{"formula": "one F atom on free-standing graphene with a four-atom hole (one C and its three neighbours) whose 6 rim atoms each carry one H", "xc": "transition-state theory on RPBE-D3(0) on r2SCAN+rVV10 geometries", "remark": "not checked against measurements; only between two bound sites, not for getting free; leaving the opening costs more; rough, by a factor of ten or more; no tunnelling", "log10 of the rate of crossing the barrier through the sheet in s⁻¹ (from where it lands, 25 °C)": 2.6, "log10 of the rate of crossing the barrier through the sheet in s⁻¹ (from where it lands, 400 °C)": 8.5}
{"formula": "hexagonal La2O3", "sg": "P-3m1", "case": "Ge on La's site next to Si on La's site, charge -1, spin 1/2, about C1 symmetry, nucleus: Ge with 2 O at 1.91 to 1.95 Å, part of the defect and with the most spin", "xc": "r2SCAN on HSE06 geometries", "remark": "this charge is never the stable one; the isotropic part lacks core polarization", "isotropic ⁷³Ge hyperfine coupling a [MHz]": 27.8, "axial ⁷³Ge hyperfine coupling b (A∥ = a + 2b) [MHz]": -27.0}
{"formula": "wurtzite AlN", "sg": "P63mc", "case": "Zr on Al's site, charge 0, spin 1/2, about Cs symmetry, nucleus: Al with 4 N at 1.87 to 1.92 Å, 3.01 Å from the atom with the most spin", "xc": "HSE06", "remark": "the isotropic part lacks core polarization", "principal ²⁷Al hyperfine value (smallest in size) [MHz]": 27.1, "principal ²⁷Al hyperfine value (middle in size) [MHz]": 27.7, "principal ²⁷Al hyperfine value (largest in size) [MHz]": 28.8}
{"formula": "clean (110) surface of tungsten", "case": "Co atom (in C5H5Co; bonded to 5 C, and to 4 W of the surface) of the adsorbed product of the step CoCp2 → Co(C5H5)* + C5H5*, surface concentration Γ = 0.88 nm⁻²", "xc": "r2SCAN on r2SCAN+rVV10 geometries", "remark": "the product may have lower forms", "Bader charge of Co (ground state) [e]": -0.18, "Bader charge of Co (with the core hole, counting its charge) [e]": -0.17, "adsorbate's gain of Bader electrons with the core hole (which overstates the charge transfer)": 0.95}
{"formula": "amorphous ternary oxide containing indium and zinc in a mole ratio of 1 to 1", "case": "metal with a share of the trapped electrons at interstitial H (charge -1; with two electrons trapped on metals)", "xc": "LAK ΔSCF on r2SCAN geometries", "remark": "not checked against measurements; a learned potential made the glass; most sites may ionize in a larger cell; some sites aren't minima in HSE06; most sites include a lasting rearrangement of the glass; most sites are probably less stable than at charge +1", "scatter (1σ) of the core-level In 3d binding-energy shift (over 38 sites where that is In) [eV]": 0.28}
{"formula": "orthorhombic (Pca2_1) Hf0.5Zr0.5O2(001) ferroelectric capacitor with Ti-terminated TiN(111) electrodes at zero bias", "case": "8 cation planes thick, ordered alloy, rock-salt TiN strained to fit the film, abrupt single-domain model, polarization counted from cubic fluorite, with Nb in place of all the outermost cations and 1/2 O added for each outermost cation at its top interface, polarized away from the top interface, at the interface that the polarization points away from", "xc": "r2SCAN+rVV10", "remark": "not checked against measurements; the film became distorted at an interface; the film reconstructed here", "distance from the film's outermost cations to the electrode's first plane [Å]": 2.57, "buckling of the electrode's first plane [Å]": 0.25, "Bader charge of the nearer half of the electrode [e/nm²]": 10.14, "mean Bader charge of the film's outermost O [e]": -1.35, "greatest height of the film's O beyond its outermost cations [Å]": 1.46}
{"formula": "fluorinated α-phase Al2O3(0001) with 10.2 F per square nanometre", "case": "ligand transfer F* + HCOOH → HCOO* + HF, which hands HCOO to a top Al atom (originally bonded to 2 O and 2 F), lateral cell area of 1.37 nm²", "xc": "ωB97M-V//r2SCAN+rVV10", "remark": "r2SCAN+rVV10 missed its lab check on barriers; a lower path may exist; the starting site has a lower form", "activation barrier (from the adsorbed state) [eV]": 1.29, "transition-state energy (relative to the separated reactants) [eV]": -0.40, "reverse barrier (from the adsorbed products) [eV]": 0.93, "overall barrier (largest rise from any state to a later one, desorption included) [eV]": 1.29}
{"formula": "the gas-phase ligand exchange SiF3CH3 + Al(CH3)3 → SiF2(CH3)2 + Al(CH3)2F", "xc": "ωB97M-V//ωB97X-D3(BJ)", "remark": "not checked against measurements", "activation enthalpy at 298 K (from separated reactants, singlet path) [kJ/mol]": 44.4}
{"formula": "SiH4 on Ru/Si-terminated RuSi(110) (CsCl type) with 7.2 Cl/nm² precoverage", "case": "simulation cell of 0.97 nm² in the surface plane", "xc": "rev-vdW-DF2", "remark": "the surface itself rearranges; the layer rearranges into a higher form than its reference, and a lower one may exist", "shortest bond from adsorbate Si to surface Ru [Å]": 2.51, "shortest bond from adsorbate H to surface Ru [Å]": 1.69, "longest Si-H bond length within the adsorbate [Å]": 1.76}
{"formula": "zincblende BN", "case": "substitutional bismuth on the boron site", "xc": "r2SCAN with HSE06 band edges", "highest stable charge [e]": 2, "lowest stable charge [e]": 0.00}
{"formula": "gaseous NiO", "case": "name: nickel monoxide", "xc": "ωB97M-V//ωB97X-D3(BJ)", "remark": "a ground state's spin is unsure", "adiabatic electron affinity [eV]": 1.38}
{"formula": "amorphous ternary oxide containing indium and gallium in a mole ratio of 1 to 1", "case": "O atom (neighbours Ga at 1.84 Å (which has 4 O), In at 2.08 Å (5 O), In at 2.14 Å (5 O); 3.66 Å from the defect) at an O vacancy (charge +2; the missing O was bonded to 1 In and 2 Ga; nearest metals Ga at 1.7 Å, Ga at 1.8 Å, In at 2.1 Å, Ga at 2.9 Å and Ga at 3.2 Å)", "xc": "HSE06 ΔSCF on r2SCAN geometries", "remark": "not checked against measurements; a learned potential made the glass; includes a lasting rearrangement of the glass; without the cell's charged background, about 0.2 eV higher per unit of positive charge", "core-level O 1s binding-energy shift (relative to its element's mean in the defect-free film) [eV]": 0.25}
{"formula": "(11-22)/[1-100] symmetric tilt GB in hcp Ru", "case": "0 K tensile test along the boundary normal without Poisson contraction, 44-site bicrystal, smallest width 4.7 Å, boundary separation 13 Å, cutoff energy 450 eV, strain referenced to the pristine bicrystal length, tensile positive", "xc": "PBEsol", "remark": "not fully relaxed", "normal stress (at 21% strain) [GPa]": 28.3}
{"formula": "4H-SiC", "sg": "P63mc, hexagonal", "case": "defect pair of a carbon-on-silicon antisite defect and substitutional titanium on the silicon site, 4H polytype, charge -1, C1 symmetry, local vibrational mode: the 2nd highest of 5, mostly of atoms other than the defect's C, in a phonon gap", "xc": "r2SCAN", "remark": "its lab check passed, but had no case like this", "harmonic wavenumber [cm-1]": 707, "harmonic wavenumber (96-site cell, one k-point) [cm-1]": 705, "harmonic wavenumber (¹³C in place of ¹²C at the defect's C) [cm-1]": 706, "harmonic wavenumber (¹³C in place of ¹²C at a C 1.66 Å from the defect's C) [cm-1]": 697}
{"formula": "aqueous-phase conversion of [Sb(OH)6]⁻ to [Sb(H2PO4)(OH)5]⁻ by H3PO4 with release of H2O", "case": "ligand, in any protonation state: phosphate", "xc": "PBE0-D3(BJ)/SMD//B3LYP-D4 with 12 explicit outer waters", "remark": "not checked against measurements, and ωB97M-V/SMD's mean absolute error on binding constants is 2.5 log units", "log10 of the equilibrium constant at 25 °C": 0.8}
{"formula": "rutile SnO2", "sg": "P42/mnm", "case": "Al on Sn's site next to Sb on Sn's site, charge +1, spin 1/2, about C1 symmetry, nucleus: Sb with 6 O at 1.99 to 2.02 Å, part of the defect, 4.14 Å from the atom with the most spin", "xc": "DD-PBE0 on HSE06 geometries", "quadrupole coupling eQVzz/h of ¹²¹Sb [MHz]": -63.3, "net spin on the atom (in its Voronoi cell) [electrons]": 0.000}